Pt2Pd2Ni5 (C2/m)
functional: PBEsol+DMFT
largest lasting moment of a d shell in the paramagnet: 0.451 μB
largest instantaneous moment of a d shell: 1.060 μB
mass enhancement of the quasiparticles: 2.075

TiS2 (I41/amd), Sc substituting for Ti, 1 in 8
functional: PBEsol+DMFT
largest lasting moment of a d shell in the paramagnet: 0.000 μB
largest instantaneous moment of a d shell: 1.446 μB

Ru2LaSiAs(100) surface (I4mm, No. 107), 6.3-Å-thick slab
functional: PBEsol+DMFT
largest lasting moment of a d shell in the paramagnet: 0.168 μB
largest instantaneous moment of a d shell: 1.473 μB
mass enhancement of the quasiparticles: 1.137

AlB2-type VB2 (P6/mmm)
functional: PBEsol+DMFT
largest lasting moment of a d shell in the paramagnet: 0.129 μB
largest instantaneous moment of a d shell: 1.762 μB
mass enhancement of the quasiparticles: 1.187

Ir2V(001) surface (I4_1/amd, No. 141), 11.5-Å-thick slab
functional: PBEsol+DMFT
largest lasting moment of a d shell in the paramagnet: 0.458 μB
largest instantaneous moment of a d shell: 1.921 μB
mass enhancement of the quasiparticles: 1.244

TiCrCo2 (P4/mmm), neutral Ti vacancy, 32-atom cell
functional: PBEsol+DMFT
largest lasting moment of a d shell in the paramagnet: 3.034 μB
largest instantaneous moment of a d shell: 3.416 μB

α-V2O5, rhenium substituting for vanadium, site fraction 1/8
functional: PBEsol+DMFT
largest lasting moment of a d shell in the paramagnet: 0.866 μB
largest instantaneous moment of a d shell: 1.639 μB

CrMo2WN4 (P-6m2, No. 187)
functional: PBEsol+DMFT
largest lasting moment of a d shell in the paramagnet: 0.605 μB
largest instantaneous moment of a d shell: 1.991 μB
mass enhancement of the quasiparticles: 1.366

Zn3NiFeV (I4/mmm, No. 139)
functional: PBEsol+DMFT
largest lasting moment of a d shell in the paramagnet: 1.971 μB
largest instantaneous moment of a d shell: 2.309 μB

Mg2Cu2HfSiO8 (C2/m)
functional: PBEsol+DMFT
largest lasting moment of a d shell in the paramagnet: 0.958 μB
largest instantaneous moment of a d shell: 0.984 μB

MnTi4Se8 (R-3m, No. 166), antimony substituting for selenium (3-fold site), site fraction 1/16
functional: PBEsol+DMFT
largest lasting moment of a d shell in the paramagnet: 4.260 μB
largest instantaneous moment of a d shell: 4.325 μB

CoTa2 (I4/mcm, No. 140), lead substituting for tantalum, dopant: Pb, 25%
functional: PBEsol+DMFT
largest lasting moment of a d shell in the paramagnet: 0.134 μB
largest instantaneous moment of a d shell: 1.439 μB

TiFe4Zn (F-43m), neutral Fe-on-Zn antisite, 24-atom cell
functional: PBEsol+DMFT
largest lasting moment of a d shell in the paramagnet: 2.465 μB
largest instantaneous moment of a d shell: 2.733 μB

MnCs2I6 (Fm-3m, No. 225)
functional: PBEsol+DMFT
largest lasting moment of a d shell in the paramagnet: 3.773 μB
largest instantaneous moment of a d shell: 3.938 μB

L12 TaCo3 (Pm-3m)
functional: PBEsol+DMFT
largest lasting moment of a d shell in the paramagnet: 0.220 μB
largest instantaneous moment of a d shell: 1.440 μB

Fe5Zn (Cmmm), (010) surface, 5.9 Å film
functional: PBEsol+DMFT
largest lasting moment of a d shell in the paramagnet: 2.336 μB
largest instantaneous moment of a d shell: 2.624 μB

CrMnPd6 (P4/mmm)
functional: PBEsol+DMFT
largest lasting moment of a d shell in the paramagnet: 4.212 μB
largest instantaneous moment of a d shell: 4.321 μB

FeMnSi2 (Fm-3m, No. 225), rhenium substituting for manganese, site fraction 1/8
functional: PBEsol+DMFT
largest lasting moment of a d shell in the paramagnet: 0.298 μB
largest instantaneous moment of a d shell: 1.781 μB

2H-BaNiO3 (P63/mmc)
functional: PBEsol+DMFT
largest lasting moment of a d shell in the paramagnet: 0.050 μB
largest instantaneous moment of a d shell: 1.181 μB

Zr3VSe8 (R-3m)
functional: PBEsol+DMFT
largest lasting moment of a d shell in the paramagnet: 1.311 μB
largest instantaneous moment of a d shell: 2.080 μB
mass enhancement of the quasiparticles: 2.031

GaCuMn(11-20) surface (P-6m2, No. 187), 8.1-Å-thick slab
functional: PBEsol+DMFT
largest lasting moment of a d shell in the paramagnet: 3.529 μB
largest instantaneous moment of a d shell: 3.673 μB

MnSe (R-3m, No. 166), neutral vacant manganese site (7-fold site), 24-atom host supercell
functional: PBEsol+DMFT
remark: not the ground state
largest lasting moment of a d shell in the paramagnet: 4.169 μB
largest instantaneous moment of a d shell: 4.247 μB

Ir2Cr, (001)-oriented film, approximately 8 Å in thickness, {0001}-oriented in the parent hexagonal frame, gold in place of the outermost iridium
functional: PBEsol+DMFT
largest lasting moment of a d shell in the paramagnet: 3.436 μB
largest instantaneous moment of a d shell: 3.708 μB

Ag2B2MnO6 (R-3), Ge substituting for B, 1 in 8
functional: PBEsol+DMFT
largest lasting moment of a d shell in the paramagnet: 3.924 μB
largest instantaneous moment of a d shell: 4.000 μB